DFT results

We ran DFT (PBEsol) on ordered ZrZnGa0.5Al0.5 (P-6m2) and found that its elastic stiffness c33 is 177.7 GPa, its elastic stiffness c44 is 103.6 GPa, its direction-averaged Drude plasma frequency is 3.852 eV, its intraband plasma energy for polarisation parallel to the basal plane is 2.790 eV, its c-axis unscreened plasma energy is 5.379 eV and its bulk resistivity × MFP, directional mean is 17.84 10⁻¹⁶ Ω m².
When ordered SrLiSi0.5Ge0.5 (P4mm) is calculated with DFT (PBEsol), the elastic stiffness c33 is 54.43 GPa, the elastic stiffness c44 is 22.59 GPa, the Hill-averaged Poisson ratio is 0.237, the aggregate compressional wave velocity V_P is 4.427 km s⁻¹, the transverse sound velocity v_t of the polycrystalline aggregate is 2.599 km s⁻¹ and the Debye temperature from elastic wave velocities is 298.7 K.
We ran DFT (PBEsol) on ordered NbTiGe0.5Si0.5 (P4mm) and found that its elastic stiffness c33 is 345.4 GPa, its elastic stiffness c44 is 90.06 GPa, its Hill-averaged Poisson ratio is 0.295, its aggregate compressional wave velocity V_P is 6.472 km s⁻¹, its transverse sound velocity v_t of the polycrystalline aggregate is 3.489 km s⁻¹ and its Debye temperature from elastic wave velocities is 463.3 K.
We ran DFT (PBEsol) on ScTiSnN (P63mc) and found that its elastic stiffness c33 is 265.7 GPa, its elastic stiffness c44 is 92.67 GPa, its Hill-averaged Poisson ratio is 0.229, its aggregate compressional wave velocity V_P is 6.448 km s⁻¹, its transverse sound velocity v_t of the polycrystalline aggregate is 3.822 km s⁻¹ and its Debye temperature from elastic wave velocities is 509.0 K.
We ran HISS on LaPtAsO6 (P312) and found that its elastic stiffness c33 is 223.8 GPa, its elastic stiffness c44 is 70.20 GPa, its Hill-averaged Poisson ratio is 0.328, its aggregate compressional wave velocity V_P is 6.111 km s⁻¹, its transverse sound velocity v_t of the polycrystalline aggregate is 3.091 km s⁻¹ and its Debye temperature from elastic wave velocities is 442.3 K.
We ran rVV10 on Cu2TeCl6 (R-3) and found that its elastic stiffness c33 is 27.09 GPa, its elastic stiffness c44 is 4.85 GPa and its Hill-averaged Poisson ratio is 0.330.
When Ag2PbSnCl6 (R3) is calculated with DFT (PBEsol), the elastic stiffness c33 is 28.04 GPa, the elastic stiffness c44 is 5.35 GPa, the Hill-averaged Poisson ratio is 0.436, the aggregate compressional wave velocity V_P is 2.702 km s⁻¹, the transverse sound velocity v_t of the polycrystalline aggregate is 0.909 km s⁻¹ and the Debye temperature from elastic wave velocities is 103.1 K.
When BaZn3Al4 (P4/mmm) is calculated with DFT (PBEsol), the elastic stiffness c33 is 123.5 GPa, the elastic stiffness c44 is 45.63 GPa, the Hill-averaged Poisson ratio is 0.246, the aggregate compressional wave velocity V_P is 5.011 km s⁻¹, the transverse sound velocity v_t of the polycrystalline aggregate is 2.907 km s⁻¹ and the Debye temperature from elastic wave velocities is 355.4 K.
When Ta3W2V (P4/mmm) is calculated with DFT (PBEsol), the elastic stiffness c33 is 341.2 GPa, the elastic stiffness c44 is 57.68 GPa, the Hill-averaged Poisson ratio is 0.370, the aggregate compressional wave velocity V_P is 4.456 km s⁻¹, the transverse sound velocity v_t of the polycrystalline aggregate is 2.027 km s⁻¹ and the Debye temperature from elastic wave velocities is 269.1 K.
When ordered Ta1.5Nb1.5Ir (R32) is calculated with DFT (PBEsol), the elastic stiffness c33 is 373.1 GPa, the elastic stiffness c44 is 149.6 GPa, the Hill-averaged Poisson ratio is 0.293, the aggregate compressional wave velocity V_P is 5.238 km s⁻¹, the transverse sound velocity v_t of the polycrystalline aggregate is 2.834 km s⁻¹ and the Debye temperature from elastic wave velocities is 368.3 K.
When Sr3Ga3Ge2SbO14 (P321) is calculated with DFT (PBEsol), the elastic stiffness c33 is 196.9 GPa, the elastic stiffness c44 is 47.09 GPa, the Hill-averaged Poisson ratio is 0.318, the aggregate compressional wave velocity V_P is 5.545 km s⁻¹, the transverse sound velocity v_t of the polycrystalline aggregate is 2.864 km s⁻¹ and the Debye temperature from elastic wave velocities is 401.1 K.
We ran HSE06 hybrid DFT on IrCuAl4 (R-3m) and found that its elastic stiffness c33 is 193.3 GPa, its elastic stiffness c44 is 35.78 GPa, its Hill-averaged Poisson ratio is 0.325, its aggregate compressional wave velocity V_P is 5.270 km s⁻¹, its transverse sound velocity v_t of the polycrystalline aggregate is 2.686 km s⁻¹ and its Debye temperature from elastic wave velocities is 352.1 K.
When PtAl4Si (P4/mmm) is calculated with DFT (PBEsol), the elastic stiffness c33 is 143.8 GPa, the elastic stiffness c44 is 82.71 GPa, the direction-averaged Drude plasma frequency is 4.771 eV, the intraband plasma energy for polarisation parallel to the basal plane is 4.887 eV, the c-axis unscreened plasma energy is 4.532 eV and the bulk resistivity × MFP, directional mean is 18.00 10⁻¹⁶ Ω m².
We ran HSE06 hybrid DFT on TiVN (P4/nmm) and found that its elastic stiffness c33 is 485.9 GPa, its elastic stiffness c44 is 145.4 GPa, its Hill-averaged Poisson ratio is 0.257, its aggregate compressional wave velocity V_P is 8.854 km s⁻¹, its transverse sound velocity v_t of the polycrystalline aggregate is 5.066 km s⁻¹ and its Debye temperature from elastic wave velocities is 758.2 K.
When FrBiCl6 (R-3) is calculated with DFT (PBEsol), the elastic stiffness c33 is 23.04 GPa, the elastic stiffness c44 is 1.81 GPa, the Hill-averaged Poisson ratio is 0.336, the aggregate compressional wave velocity V_P is 1.688 km s⁻¹, the transverse sound velocity v_t of the polycrystalline aggregate is 0.838 km s⁻¹ and the Debye temperature from elastic wave velocities is 88.67 K.
We ran DFT (PBEsol) on Nb6IrPd (I4/mmm) and found that its elastic stiffness c33 is 316.0 GPa, its elastic stiffness c44 is 54.10 GPa, its Hill-averaged Poisson ratio is 0.397, its aggregate compressional wave velocity V_P is 5.075 km s⁻¹, its transverse sound velocity v_t of the polycrystalline aggregate is 2.099 km s⁻¹ and its Debye temperature from elastic wave velocities is 276.5 K.
When Ba2Ta2Se2OF2 (I4/mmm) is calculated with DFT (PBEsol), the elastic stiffness c33 is 94.54 GPa, the elastic stiffness c44 is 42.36 GPa, the Hill-averaged Poisson ratio is 0.280, the aggregate compressional wave velocity V_P is 4.165 km s⁻¹, the transverse sound velocity v_t of the polycrystalline aggregate is 2.303 km s⁻¹ and the Debye temperature from elastic wave velocities is 286.7 K.
Measurements on SiC (P63mc) find a C33 of 553 GPa (4H, 300 K), a C44 of 163 GPa (4H, 300 K), a Poisson's ratio of 0.14 (4H), a Knoop hardness of 24.47 GPa (4-layer polytype, ceramic, 300 g load, mixed 4H/6H, powder with 0.22 wt% O) and a longitudinal speed of sound of 13.5 km/s (4H). Measurements on SiC (phase not stated) find a transverse speed of sound of 7.43 km/s (ultrasonic). When 4H-carborundum (initial symmetry P63mc) is calculated with DFT (PBEsol), the elastic stiffness c33 is 545.8 GPa, the elastic stiffness c44 is 157.0 GPa, the Hill-averaged Poisson ratio is 0.172, the empirical Vickers hardness estimate is 28.09 GPa, the aggregate compressional wave velocity V_P is 12.09 km s⁻¹ and the transverse sound velocity v_t of the polycrystalline aggregate is 7.606 km s⁻¹.
We ran DFT (PBEsol) on ZrNb3C4 (I4/mmm) and found that its elastic stiffness c33 is 665.9 GPa, its elastic stiffness c44 is 171.7 GPa, its Hill-averaged Poisson ratio is 0.219, its aggregate compressional wave velocity V_P is 8.692 km s⁻¹, its transverse sound velocity v_t of the polycrystalline aggregate is 5.215 km s⁻¹ and its Debye temperature from elastic wave velocities is 763.4 K.
We ran DFT (PBEsol) on scandium sesquitelluride (R-3c) and found that its elastic stiffness c33 is 86.90 GPa, its elastic stiffness c44 is 32.76 GPa, its Hill-averaged Poisson ratio is 0.296, its aggregate compressional wave velocity V_P is 3.966 km s⁻¹, its transverse sound velocity v_t of the polycrystalline aggregate is 2.135 km s⁻¹ and its Debye temperature from elastic wave velocities is 230.4 K.
When PtCu4 (I4/m) is calculated with DFT (PBEsol), the elastic stiffness c33 is 232.4 GPa, the elastic stiffness c44 is 85.05 GPa, the Hill-averaged Poisson ratio is 0.363, the aggregate compressional wave velocity V_P is 4.666 km s⁻¹, the transverse sound velocity v_t of the polycrystalline aggregate is 2.162 km s⁻¹ and the Debye temperature from elastic wave velocities is 315.2 K.
When HfTa3Cr8 (P-4m2) is calculated with DFT (PBEsol), the elastic stiffness c33 is 355.4 GPa, the elastic stiffness c44 is 94.41 GPa, the Hill-averaged Poisson ratio is 0.340, the aggregate compressional wave velocity V_P is 5.627 km s⁻¹, the transverse sound velocity v_t of the polycrystalline aggregate is 2.768 km s⁻¹ and the Debye temperature from elastic wave velocities is 387.3 K.
When WVN2 (P-6) is calculated with DFT (PBEsol), the elastic stiffness c33 is 893.9 GPa, the elastic stiffness c44 is 213.9 GPa, the Hill-averaged Poisson ratio is 0.229, the aggregate compressional wave velocity V_P is 7.786 km s⁻¹, the transverse sound velocity v_t of the polycrystalline aggregate is 4.615 km s⁻¹ and the Debye temperature from elastic wave velocities is 725.4 K.
We ran DFT (PBEsol) on SrMgZnSi2 (I-4m2) and found that its elastic stiffness c33 is 114.2 GPa, its elastic stiffness c44 is 46.91 GPa, its direction-averaged Drude plasma frequency is 3.056 eV, its intraband plasma energy for polarisation parallel to the basal plane is 3.108 eV, its c-axis unscreened plasma energy is 2.950 eV and its bulk resistivity × MFP, directional mean is 30.42 10⁻¹⁶ Ω m².
When AlSnTe3 (P-31m) is calculated with rVV10, the elastic stiffness c33 is 31.38 GPa, the elastic stiffness c44 is 1.32 GPa and the Hill-averaged Poisson ratio is 0.366.
When SrAu4P2 (R-3m) is calculated with DFT (PBEsol), the elastic stiffness c33 is 105.8 GPa, the elastic stiffness c44 is 16.20 GPa, the Hill-averaged Poisson ratio is 0.413, the aggregate compressional wave velocity V_P is 3.095 km s⁻¹, the transverse sound velocity v_t of the polycrystalline aggregate is 1.189 km s⁻¹ and the Debye temperature from elastic wave velocities is 149.8 K.
We ran r2SCAN meta-GGA on LuNiSiN (P4/nmm) and found that its elastic stiffness c33 is 348.1 GPa, its elastic stiffness c44 is 106.2 GPa, its Hill-averaged Poisson ratio is 0.287, its aggregate compressional wave velocity V_P is 5.652 km s⁻¹, its transverse sound velocity v_t of the polycrystalline aggregate is 3.088 km s⁻¹ and its Debye temperature from elastic wave velocities is 436.3 K.
When BaSiTeO6 (P-6c2) is calculated with DFT (PBEsol), the elastic stiffness c33 is 142.8 GPa, the elastic stiffness c44 is 35.39 GPa, the Hill-averaged Poisson ratio is 0.301, the aggregate compressional wave velocity V_P is 5.896 km s⁻¹, the transverse sound velocity v_t of the polycrystalline aggregate is 3.147 km s⁻¹ and the Debye temperature from elastic wave velocities is 435.9 K.
We ran HSE12 on SrMgAl3 (I-4m2) and found that its elastic stiffness c33 is 114.4 GPa, its elastic stiffness c44 is 49.65 GPa, its Hill-averaged Poisson ratio is 0.189, its aggregate compressional wave velocity V_P is 6.223 km s⁻¹, its transverse sound velocity v_t of the polycrystalline aggregate is 3.854 km s⁻¹ and its Debye temperature from elastic wave velocities is 441.8 K.
We ran rVV10 on Hf2SnSe4Te2 (P3m1) and found that its elastic stiffness c33 is 38.33 GPa, its elastic stiffness c44 is 6.46 GPa and its Hill-averaged Poisson ratio is 0.295.
When SrLa2Zn3 (P4/mmm) is calculated with DFT (PBEsol), the elastic stiffness c33 is 69.74 GPa, the elastic stiffness c44 is 30.58 GPa, the direction-averaged Drude plasma frequency is 3.522 eV, the intraband plasma energy for polarisation parallel to the basal plane is 3.744 eV, the c-axis unscreened plasma energy is 3.031 eV and the bulk resistivity × MFP, directional mean is 18.52 10⁻¹⁶ Ω m².
When La2RhAuC (P4/mmm) is calculated with DFT (PBEsol), the elastic stiffness c33 is 327.7 GPa, the elastic stiffness c44 is 21.73 GPa, the direction-averaged Drude plasma frequency is 4.275 eV, the intraband plasma energy for polarisation parallel to the basal plane is 4.123 eV, the c-axis unscreened plasma energy is 4.564 eV and the bulk resistivity × MFP, directional mean is 15.61 10⁻¹⁶ Ω m².